Calculated properties

Within r2SCAN+rVV10, a surface N atom (bonded to 2 Si, and to Si of the adsorbate; 0.2 Å below the adsorbate-free surface's top heavy atom) beside reacted SiHMe3 (split into C2H7Si (on N and Si) and CH3 (on Si)) on bare β-Si₃N₄ (0001) surface (surface concentration Γ = 0.67 nm⁻²) (remark: the surface is metastable, as it has a lower form; other products may be lower) is found to have a shortest bond length N-Si of 1.75 Å, a longest bond length N-Si of 1.78 Å and a bond length N-Si (to the adsorbate) of 1.72 Å.